According to rev-vdW-DF2, atomic C on Ni(111) has a d(C_ads–Ni_surf), shortest of 1.76 Å.